amorphous oxide with a metal composition of In:Ga:Zn = 1:1:4, Zn atom (neighbours O at 1.91, 2.03 and 2.04 Å; H at 1.73 Å; nearest metal In at 3.13 Å; 1.58 Å from the defect) at an O vacancy holding one H (charge 0; as H on metal; the missing O was bonded to 1 In and 2 Zn; nearest metals Zn at 1.6 Å, In at 2.1 Å, In at 2.5 Å, Ga at 3.0 Å and Zn at 3.0 Å) by HSE06 on r2SCAN geometries (remark: a learned potential made the glass; this form is never the stable one in HSE06) => atomic s spin population ρ<sub>s</sub> in the PAW sphere -0.002 electrons, p spin population ρ<sub>p</sub> inside the atom's PAW sphere 0.003 electrons, d spin density integrated over the atom's PAW sphere 0.006 electrons
amorphous oxide with a metal composition of In:Ga:Zn = 5:1:6, O atom (neighbours Zn at 2.02 Å (which has 4 O), In at 2.05 Å (4 O), In at 2.07 Å (4 O); 2.67 Å from the defect) at an O vacancy (charge +1; the missing O was bonded to 2 In and 2 Zn; nearest metals Zn at 2.1 Å, In at 2.1 Å, Zn at 2.2 Å, In at 2.3 Å and Ga at 3.7 Å) by r2SCAN (remark: a learned potential made the glass; the structure isn't a minimum in HSE06; it may ionize in a larger cell; this form is never the stable one in HSE06) => atomic s spin population ρ<sub>s</sub> in the PAW sphere 0.010 electrons, p spin population ρ<sub>p</sub> inside the atom's PAW sphere 0.092 electrons
amorphous InGaZnO<sub>4</sub> quenched at 270 K/ps, In atom (neighbours O at 2.08, 2.16 and 2.25 Å; nearest metal Ga at 3.14 Å; 3.79 Å from the defect) with the most spin in its sphere at an O vacancy holding one H (charge 0; as H on metal; the missing O was bonded to 2 In, 1 Ga and 1 Zn; nearest metals Ga at 1.8 Å, Zn at 2.0 Å, In at 2.3 Å, In at 3.6 Å and In at 3.7 Å) by LAK on r2SCAN geometries (remark: a learned potential made the glass; this form is never the stable one in HSE06) => atomic s spin population ρ<sub>s</sub> in the PAW sphere 0.204 electrons, p spin population ρ<sub>p</sub> inside the atom's PAW sphere 0.065 electrons, d spin density integrated over the atom's PAW sphere 0.000 electrons
amorphous Ga-Zn-O with Ga:Zn = 1:5, Zn atom (neighbours O at 1.95, 1.96 and 1.98 Å; nearest metal Zn at 2.70 Å; 2.43 Å from the defect) at an O vacancy holding one H (charge 0; as H on metal; the missing O was bonded to 4 Zn; nearest metals Zn at 1.8 Å, Zn at 1.9 Å, Zn at 2.1 Å, Zn at 2.4 Å and Zn at 3.6 Å) by r2SCAN (remark: a learned potential made the glass; this form is never the stable one in HSE06) => atomic s spin population ρ<sub>s</sub> in the PAW sphere 0.029 electrons, p spin population ρ<sub>p</sub> inside the atom's PAW sphere 0.035 electrons, d spin density integrated over the atom's PAW sphere 0.018 electrons
amorphous Ga-Zn oxide (Ga:Zn = 5:1), Ga atom (neighbours O at 1.89, 1.91 and 1.91 Å; nearest metal Zn at 2.97 Å; 2.06 Å from the defect) with the most spin in its sphere at an O vacancy holding one H (charge 0; as H on metal; the missing O was bonded to 3 Ga; nearest metals Ga at 2.0 Å, Ga at 2.0 Å, Ga at 2.1 Å, Ga at 3.2 Å and Ga at 3.4 Å) by LAK on r2SCAN geometries (remark: a learned potential made the glass; it may ionize in a larger cell; this form is never the stable one in HSE06) => atomic s spin population ρ<sub>s</sub> in the PAW sphere 0.217 electrons, p spin population ρ<sub>p</sub> inside the atom's PAW sphere 0.102 electrons, d spin density integrated over the atom's PAW sphere -0.001 electrons
amorphous oxide with a metal composition of In:Ga:Zn = 1:4:1, Ga atom (neighbours O at 1.84, 1.85, 1.87 and 1.91 Å; nearest metal Ga at 3.09 Å; 3.48 Å from the defect) at an O vacancy with one H 4.3 Å away (charge 0; as H on metal; the missing O was bonded to 3 Ga; the metals nearest to the vacant site are Ga at 1.7 Å, Zn at 2.0 Å, In at 2.1 Å, Ga at 3.1 Å and Zn at 3.4 Å) by r2SCAN (remark: a learned potential made the glass; this form is never the stable one in HSE06) => atomic s spin population ρ<sub>s</sub> in the PAW sphere 0.002 electrons, p spin population ρ<sub>p</sub> inside the atom's PAW sphere 0.002 electrons, d spin density integrated over the atom's PAW sphere 0.001 electrons
amorphous Ga-Zn-O with Ga:Zn = 2:1, Ga atom (neighbours O at 1.88, 1.89, 1.90, 1.99 and 2.12 Å; nearest metal Ga at 2.88 Å; 6.07 Å from the defect) at an O vacancy holding one H (charge 0; as H on metal; the missing O was bonded to 2 Ga and 2 Zn; nearest metals Zn at 1.9 Å, Ga at 2.0 Å, Zn at 2.4 Å, Ga at 2.4 Å and Zn at 3.4 Å) by r2SCAN (remark: a learned potential made the glass; it may ionize in a larger cell; this form is never the stable one in HSE06) => atomic s spin population ρ<sub>s</sub> in the PAW sphere 0.008 electrons, p spin population ρ<sub>p</sub> inside the atom's PAW sphere 0.004 electrons, d spin density integrated over the atom's PAW sphere 0.001 electrons
amorphous oxide with a metal composition of In:Ga:Zn = 1:1:2, Zn atom (neighbours O at 1.94, 1.96 and 1.98 Å; nearest metal Zn at 2.64 Å; 1.86 Å from the defect) with the most spin in its sphere at an O vacancy with one H 2.1 Å away (charge 0; as H on metal; the missing O was bonded to 1 In, 1 Ga and 2 Zn; the metals nearest to the vacant site are Zn at 1.6 Å, Zn at 1.9 Å, In at 2.2 Å, Ga at 3.0 Å and Ga at 3.5 Å) by r2SCAN (remark: a learned potential made the glass; it may ionize in a larger cell; this form is never the stable one in HSE06) => atomic s spin population ρ<sub>s</sub> in the PAW sphere 0.055 electrons, p spin population ρ<sub>p</sub> inside the atom's PAW sphere 0.054 electrons, d spin density integrated over the atom's PAW sphere 0.008 electrons
amorphous In-Ga-Zn oxide (In:Ga:Zn = 1:2:1), Zn atom (neighbours O at 1.93, 1.93 and 2.08 Å; nearest metal Ga at 2.81 Å; 2.14 Å from the defect) at an O vacancy with one H 2.0 Å away (charge 0; as H on metal; the missing O was bonded to 2 Ga and 1 Zn; the metals nearest to the vacant site are Ga at 1.6 Å, Zn at 2.1 Å, Ga at 2.3 Å, Ga at 3.1 Å and Zn at 3.1 Å) by HSE06 on r2SCAN geometries (remark: a learned potential made the glass; this form is never the stable one in HSE06) => atomic s spin population ρ<sub>s</sub> in the PAW sphere 0.052 electrons, p spin population ρ<sub>p</sub> inside the atom's PAW sphere 0.053 electrons, d spin density integrated over the atom's PAW sphere 0.010 electrons
amorphous In-Ga-Zn oxide (In:Ga:Zn = 1:3:2), In atom (neighbours O at 2.02, 2.15, 2.15 and 2.61 Å; nearest metal Ga at 2.94 Å; 2.02 Å from the defect) with the most spin in its sphere at an O vacancy with one H 2.4 Å away (charge 0; as H on metal; the missing O was bonded to 2 In, 1 Ga and 1 Zn; the metals nearest to the vacant site are In at 2.0 Å, In at 2.1 Å, Ga at 2.2 Å, Zn at 2.5 Å and Zn at 3.6 Å) by HSE06 on r2SCAN geometries (remark: a learned potential made the glass; this form is never the stable one in HSE06) => atomic s spin population ρ<sub>s</sub> in the PAW sphere 0.164 electrons, p spin population ρ<sub>p</sub> inside the atom's PAW sphere 0.089 electrons, d spin density integrated over the atom's PAW sphere 0.004 electrons
amorphous In-Ga-O with In:Ga = 1:2, O atom (neighbours Ga at 1.86 Å (which has 4 O), Ga at 1.88 Å (3 O), Ga at 2.00 Å (5 O); 3.51 Å from the defect) at an O vacancy holding one H (charge 0; as H on metal; the missing O was bonded to 2 In and 2 Ga; nearest metals Ga at 1.8 Å, In at 2.0 Å, In at 2.3 Å, Ga at 2.5 Å and Ga at 3.7 Å) by HSE06 on r2SCAN geometries (remark: a learned potential made the glass; it may ionize in a larger cell; this form is never the stable one in HSE06) => atomic s spin population ρ<sub>s</sub> in the PAW sphere 0.005 electrons, p spin population ρ<sub>p</sub> inside the atom's PAW sphere 0.049 electrons
amorphous In-Ga-Zn oxide (In:Ga:Zn = 2:3:1), Ga atom (neighbours O at 1.87, 1.87 and 1.99 Å; nearest metal Ga at 2.82 Å; 1.98 Å from the defect) with the most spin in its sphere at an O vacancy holding one H (charge 0; as H on metal; the missing O was bonded to 2 In and 2 Ga; nearest metals Ga at 2.0 Å, Ga at 2.0 Å, In at 2.5 Å, In at 2.5 Å and In at 3.5 Å) by LAK on r2SCAN geometries (remark: a learned potential made the glass; this form is never the stable one in HSE06) => atomic s spin population ρ<sub>s</sub> in the PAW sphere 0.170 electrons, p spin population ρ<sub>p</sub> inside the atom's PAW sphere 0.130 electrons, d spin density integrated over the atom's PAW sphere -0.002 electrons
amorphous oxide with a metal composition of In:Ga:Zn = 2:1:2, O atom (neighbours Ga at 1.83 Å (which has 3 O), Zn at 1.96 Å (4 O), In at 2.12 Å (5 O); 3.17 Å from the defect) at an O vacancy holding one H (charge 0; as H on metal; the missing O was bonded to 2 Ga and 1 Zn; nearest metals Ga at 1.7 Å, Zn at 1.9 Å, Ga at 2.3 Å, Zn at 3.0 Å and In at 3.4 Å) by r2SCAN (remark: a learned potential made the glass; it may ionize in a larger cell; this form is never the stable one in HSE06) => atomic s spin population ρ<sub>s</sub> in the PAW sphere 0.007 electrons, p spin population ρ<sub>p</sub> inside the atom's PAW sphere 0.041 electrons
amorphous In-Ga oxide (In:Ga = 1:5), Ga atom (neighbours O at 1.81, 1.88 and 1.93 Å; nearest metal Ga at 2.79 Å; 1.62 Å from the defect) with the most spin in its sphere at an O vacancy with one H 3.0 Å away (charge 0; as H on metal; the missing O was bonded to 3 Ga; the metals nearest to the vacant site are Ga at 1.6 Å, Ga at 1.8 Å, Ga at 2.2 Å, Ga at 3.5 Å and Ga at 3.5 Å) by LAK on r2SCAN geometries (remark: a learned potential made the glass; this form is never the stable one in HSE06) => atomic s spin population ρ<sub>s</sub> in the PAW sphere 0.107 electrons, p spin population ρ<sub>p</sub> inside the atom's PAW sphere 0.106 electrons, d spin density integrated over the atom's PAW sphere 0.011 electrons